* Ge (germanium) (space group Fd-3m), Ge-site Ga at the (111) ISF, charge 0, with its carrier, as in a heavily doped crystal, relative to its site in the bulk: PBEsol on rescaled r2SCAN geometries (VASP) (remark: not checked against measurements) site energy ΔE in a hexagonal (ABA) stacking environment, 0.4 Å from the central plane of the planar defect -0.026 eV, site energy ΔE in a hexagonal (ABA) stacking environment, 2.9 Å from the central plane of the planar defect -0.028 eV
* unimolecular decomposition MnCl2⁻ → Cl⁻ + MnCl in vacuum: ωB97M-V//ωB97X-D3(BJ) (remark: not checked against measurements) reaction energy for dissociation at 0 K 2.64 eV
* PF3 on the (0001) surface of ruthenium precovered with 3.8 nitrogen atoms per nm², 1.59 nm² cell: rev-vdW-DF2 shortest P–Ru bond length between adsorbate and surface 2.22 Å, fluorine–phosphorus bond length in the adsorbate 1.58 Å
* Σ83 (735)[11-2] symmetric tilt grain boundary in fcc Cu: r2SCAN meta-GGA shortest Cu-Cu contact 2.29 Å
* LiNbO3-type lithium tantalate, point defect Sb_Li: G0W0 from r2SCAN + r2SCAN relaxation energies (remark: an unsure finite-size correction; the host's gap is unsure; not converged with the cell's size; not checked against measurements) (4+/2+) defect level above the top of the valence band 3.37 eV
* bare Mo(110) versus amorphous Si3N4 with 4.3 F and 4.3 NH per nm², initial uptake of MoCl5 after the inhibitor (dimethylamino)trimethylsilane (100 Pa; a full layer wherever it stays), precursor at 10 Pa: transition-state theory on r2SCAN+rVV10 (no better than guessing on published processes) (remark: this method missed its lab check on sticking probabilities; first steps on ideal surfaces, not a film's selectivity; one patch of a glass that a learned potential made; the limits are for a further step that takes 1 s or no time; the slab has a lower form; this approach missed its lab check on selectivity; uptake on Mo(110) may be too high) lower limit of log10 of the uptake rate on Mo(110) over that on fluorinated Si3N4 (250 °C) 0.5, lower limit of log10 of the uptake rate on Mo(110) over that on fluorinated Si3N4 (400 °C) 1.3, lower limit of log10 of the uptake rate on Mo(110) over that on fluorinated Si3N4 (550 °C) 1.8, upper limit of log10 of the uptake rate on Mo(110) over that on fluorinated Si3N4 (250 °C) 3.7, upper limit of log10 of the uptake rate on Mo(110) over that on fluorinated Si3N4 (400 °C) 3.8, upper limit of log10 of the uptake rate on Mo(110) over that on fluorinated Si3N4 (550 °C) 3.9
* clean Pt(111), ordered monolayer of the thiol C6H6S (R-SH → RS* + ½ H2, R = phenyl), 4.28 molecules per nm², 2 per cell: rev-vdW-DF2 (remark: this kind of calculation missed its lab check) monolayer thickness (top atom of the uncoated surface to top atom of the molecules, excluding H) 5.6 Å
* Cl on O's site in amorphous Ga-Zn oxide (Ga:Zn = 1:1), at an O site originally bonded to Ga at 1.83 Å, Ga at 1.88 Å, Zn at 1.99 Å, Fermi level at the conduction band minimum, against ½Cl2 and ½O2: r2SCAN meta-GGA (remark: a learned potential made the glass; not checked against measurements; one site in one model) E_form, charge state -1 2.83 eV
* (111) face of silicon with Cl at a coverage of 0.9 nm⁻² substituting for H in an original termination of one H per outermost atom, recoil ejection of SiCl from the surface, kick along the outward normal to the group SiCl as a whole, which has 3 Si-Si bonds to the surface and whose Si lies 2.09 Å below the highest atom, 1.15 nm² cell at 0 K, one trajectory after a recoil of 9.622 eV: r2SCAN molecular dynamics potential energy gain after 126.26 fs 7.12 eV
* hydrogenated amorphous silicon carbonitride (a-SiCN:H, 39 at.% H, Si36N22C28H54 cell), reaction Si-CH3 + H2S → Si-SH + CH4 of one molecule with one Si-CH3 bond, at one 1.87 Å bond picked for a low transition state, with the attacked Si bonded to 1 N and 3 C, and the leaving C to 3 H and 1 Si at angles of 111°, 111° and 112° to the bond: transition-state theory on r2SCAN+rVV10 (remark: not checked against measurements; the glass is a bond-switching model; the highest of 2 saddles; a higher saddle may lie on the way; no tunnelling or back reaction) decadic logarithm of the kinetic prefactor in s⁻¹ with the zero-point vibrational term at 900 °C 12.7
* the gas-phase dissociative ionization e⁻ + CH2FCH2 → C2H3F⁺ + H + 2 e⁻, parent molecule: 2-fluoroethyl radical: CCSD(T)//ωB97X-D3(BJ) (remark: not checked against measurements) Eth (thermochemical, 0 K) 11.65 eV
* Ta2N (ditantalum nitride) (space group P-3m1), r2SCAN structure: r2SCAN + spin-orbit coupling + Boltzmann transport with a constant relaxation time (remark: the same calculation in r2SCAN missed its lab check on Hall coefficients for a constant mean free path) weak-field ordinary Hall coefficient at 295 K with the magnetic field along the a axis -1.31 ×10⁻¹⁰ m³/C, ordinary Hall resistivity per unit field ρH/B at 295 K for weak B along c (negative for electron-like conduction) -1.17 ×10⁻¹⁰ m³/C, direction-averaged ordinary low-field Hall coefficient RH at 295 K (negative for electrons) -1.26 ×10⁻¹⁰ m³/C
* reaction 1/2 [RhCl(CO)2]2(g) + O2(g) → Rh(s) + 2 CO2(g) + 1/2 Cl2(g): optB88-vdW//rev-vdW-DF2 (remark: this method missed its lab check, putting depositions too far uphill) reaction energy without zero-point or thermal corrections -3.83 eV, ΔrG at 200 °C, pi = 1 bar for every gas -4.24 eV, ΔrG at 300 °C, pi = 1 bar for every gas -4.33 eV, ΔrG at 400 °C, pi = 1 bar for every gas -4.42 eV
* clean Mo(110), bis(2,4-dimethylpentadienyl)ruthenium adsorbed, 1.12 nm² cell: rev-vdW-DF2//r2SCAN+rVV10 (remark: this method missed its lab check on desorption; the adsorbed molecule has a nearly broken bond) E_ads of the molecule (negative = bound) -4.20 eV
* AlP (space group F-43m), Fe on Al's site at the intrinsic stacking fault on (111), charge 0: r2SCAN meta-GGA μ(Fe) at the nearest site to the fault plane 3.69 μB, magnetic moment of the iron atom at a site remote from the fault plane 3.68 μB
* BN (space group F-43m), Ge on B's site: r2SCAN meta-GGA (remark: this charge state isn't settled) closest germanium–nitrogen distance, charge state 0 1.78 Å, Ge off-site displacement, q = 0 0.17 Å
* wurtzite aluminum nitride (space group P63mc), point defect Al_i, charge +3, atom: Al with 5 N at 1.82 to 2.15 Å and 5 Al at 2.39 to 2.50 Å, part of the defect: HSE06 ΔSCF on r2SCAN geometries (remark: such values missed their lab check, which had only other elements) Al 2p core-level shift relative to the perfect crystal 2.96 eV
* silanol-terminated SiO2 (α-cristobalite, (101) face) with 4.9 single ≡Si–OH sites per nm², O atom (in a molecule with no bond to the surface; bonded to H and O; accepting an H bond from O) of intact adsorbed H2O2, coverage 0.61 per nm²: r2SCAN+rVV10 O-H bond distance 0.97 Å, O-O bond distance 1.45 Å, length of the hydrogen bond accepted from oxygen, measured between H and the acceptor 1.79 Å, height z (z = 0 at the top heavy atom of the adsorbate-free surface) 1.4 Å
* β-Si3N4(0001) with 6.0 surface NH2 and 6.0 surface NH species per square nanometre, reaction N-AlCl2* + NH3 → N-AlCl(NH2)* + HCl (co-reactant's ligand exchange; following N-H* + AlCl3 → N-AlCl2* + HCl; the grafted Al is bonded to one N and two NH2 of the surface), 1.50 nm² cell: ωB97M-V//r2SCAN+rVV10 (remark: r2SCAN+rVV10 missed its lab check on barriers) forward barrier from an intermediate state 0.80 eV, transition state energy with respect to the isolated reactants 0.35 eV, reverse barrier height with respect to an intermediate 0.80 eV, ΔE‡_overall, largest rise from any state to a subsequent one, desorption step included 1.72 eV
* a-In–Ga–Zn–O with cation ratio In:Ga:Zn = 1:1:2, O atom (bonded to 1 In, 1 Ga and 2 Zn at 1.87 to 2.18 Å), defect-free, quenched sample 1: LAK on r2SCAN geometries (remark: such values missed their lab check; a learned potential made the glass) ¹⁷O quadrupole coupling constant (C_Q) -2.73 MHz
* Cu2O(100) surface bearing 5.6 bridging OH groups per nm², representing the native oxide of copper, Mo(C6H6)2 adsorbed, 1.43 nm² cell: r2SCAN+rVV10 change in surface dipole moment per simulation cell upon adsorption (positive when its positive end faces outward) 0.44 e Å, shift in the adsorption energy due to zero-point vibrations 0.02 eV, harmonic adsorption entropy at 250 °C and 1 bar -165 J/(mol K)
* 1L MoS2, adsorbed fluorine at an areal density of 1.4 atoms/nm², removal of one surface atom as SF2(g), 1.40 nm² cell: rev-vdW-DF2//r2SCAN+rVV10 (remark: not checked against measurements; an upper bound) lowest removal energy found among the sites, with any ligands supplied by the surface 1.73 eV
* H3O⁺-assisted cleavage of the Si–Ge bond by HF in water for the Si(GeH3)(OH)2-GeH3 cluster model of SiGe, 3 further explicit waters, etchant at 1 mol/L, its parts already together, associative path: LC-ωPBE-D3(BJ)/SMD//B3LYP-D4 (remark: this method missed its lab check; ωB97M-V's barriers for Ge and SiGe are far above those from measured etch rates) ΔG‡(25 °C, largest rise from reactants or any earlier minimum) 97.2 kJ mol⁻¹, log10 of the pseudo-first-order Eyring rate constant per bond in s⁻¹ at 25 °C and 1 mol/L preassociated etchant -4.2
* an adlayer of SiH on Si-terminated tetragonal WSi2(112), 1.24 nm² cell: rev-vdW-DF2 Φ at 0.8 adsorbates per nm² 4.48 eV, average net Bader charge on each adsorbate at 0.8 nm^-2 0.05 e, Φ at 9.6 adsorbates per nm² 4.47 eV, average net Bader charge on each adsorbate at 9.6 nm^-2 0.00 e
* surface reaction CH3NC(ads) + O(ads) → CH2NC(ads) + OH(ads) on Co(0001): harmonic transition-state theory on rev-vdW-DF2 (remark: this method missed its lab check on barriers) log10 of the forward rate constant in s⁻¹ at 200 °C, per site at unit coverages 0.6, log10 of the forward rate constant in s⁻¹ at 300 °C, per site at unit coverages 2.4, log10 of the forward rate constant in s⁻¹ at 400 °C, per site at unit coverages 3.7, lg(k_rev/s⁻¹) at 300 °C, site-normalised, unit coverages 8.9
* amorphous HfO2 with 6.7 OH/nm², reaction O-H* + Hf(NEtMe)4 → O-Hf(NEtMe)3* + HNEtMe (Hf(NEtMe)4 = tetrakis(ethylmethylamido)hafnium) at a full inhibitor layer of aniline (bound by aniline + OH* → C6H6N* + H2O; 4.2 per nm²), 1.19 nm² cell, gas at 10 Pa: transition-state theory on ωB97M-V//r2SCAN+rVV10 (remark: not checked against measurements; a surface atom is drawn up, over an unknown barrier; an unconfirmed saddle; one patch of a glass that a learned potential made; with estimated vibrations) decadic logarithm of the reverse reaction rate constant, k in s⁻¹, at 250 °C -0.4, log10 of the reactive uptake coefficient at 250 °C -22.7
* the Ir2Si-terminated MnP-type IrSi(101) / 7.3 F atoms per nm² / Ir2Si-terminated MnP-type IrSi(101) junction, listed from the bottom up, close-packed rows parallel, the two leads twinned: RPBE (remark: the same calculation in r2SCAN missed its lab check; an idealized interface; the parted faces rebuild; a lower structure may exist) W_sep,min 1.34 J/m^2
* α-AlF3 (01-12) surface with one additional AlF3 unit on it, reaction Al* + 3 F* + HCOOH(g) → AlF2(HCOO)(g) + HF(g) at the added Al atom (originally bonded to 5 F), 1.92 nm² cell: rev-vdW-DF2//r2SCAN+rVV10 (remark: r2SCAN+rVV10 missed its lab check on which materials etch) overall reaction energy, normalised to the number of atoms removed 2.59 eV
* the aqueous cleavage of the Si-O bond of Si(OH)F2-OSiH3 (a cluster model of SiO2) by H3PO4 with H3O⁺, 3 further explicit waters, etchant at 1 mol/L, its parts already together, associative path: ωB97M-V/SMD//B3LYP-D4 (remark: this method missed its lab check) ΔE_elec of the reactant complex vs. separated reactants -41.5 kJ mol⁻¹, electronic energy of transition state 1 (silicon–oxygen bond formation) referenced to the infinitely separated reactants -32.4 kJ mol⁻¹, relative electronic energy of the first intermediate (adduct, separated reactants = 0) -42.0 kJ mol⁻¹, electronic energy of TS2 (H transfer) relative to the separated reactants -13.9 kJ mol⁻¹, ΔEel(separated reactants → adduct IM2) -16.0 kJ mol⁻¹, electronic energy of the third transition state (Si–O bond breaking) with respect to the separated reactants -9.7 kJ mol⁻¹
* dissociation of adsorbed SiF2I2 into adsorbed SiF2I and adsorbed I on the Ru/Si-terminated (110) surface of CsCl-type RuSi: RPBE//rev-vdW-DF2 (remark: not checked against measurements; an adsorbed state has a lower form, perhaps behind a barrier) ΔrE for separately adsorbed species -1.75 eV
* clean NiSi(010) slab (Miller indices referred to the Pnma cell with b shortest), surface Si atom (bonded to 4 Ni and Si, and to I of the adsorbate; level with the adsorbate-free surface's top heavy atom; one of 2 alike) beside reacted SiI4 (split into I2Si (on Ni and Si) and 2 × I (on Ni and Si)), coverage 0.89 per nm²: r2SCAN+rVV10 (remark: the thin slab distorts; the surface is metastable, as it has a lower form; other products may be lower) minimum Si–Ni bond length 2.26 Å, largest bonded Si–Ni distance 2.37 Å, Si-Si bond distance 2.51 Å, Si(surface)-I(adsorbate) bond distance 2.72 Å
* a-In–Ga–Zn–O with cation ratio In:Ga:Zn = 4:2:3, Zn atom (bonded to 4 O; 3.28 Å from the defect) at an O vacancy holding two H (charge +2; as one H on metal and a hydroxyl; the missing O was bonded to 4 In; nearest metals In at 2.1 Å, In at 2.3 Å, In at 2.6 Å, In at 2.6 Å and In at 3.3 Å): HSE06 on r2SCAN geometries (remark: such values missed their lab check; a learned potential made the glass) ⁶⁷Zn NMR quadrupolar coupling parameter C_Q -19.5 MHz